Simulation summary

GaAs (gallium arsenide) (F4̄3m), As-core 90° Shockley partial with As on the Ga site,, Burgers vector 1/6⟨112⟩, line along ⟨110⟩, glide plane (111), core structure: glide set, with the double-period reconstruction, one defect per 16.0 Å of line by DFT (r2SCAN) → nearest-neighbor distance of As at the dislocation core, charge state -2 2.42 Å, Löwdin charge on As at the dislocation core in charge state -2 0.18 e, distance of the lowest-energy site from the dislocation core centre, charge state -2 0.9 Å, percentage excess in Voronoi volume, in the pristine core, at its preferred site in charge state -2 3.0 %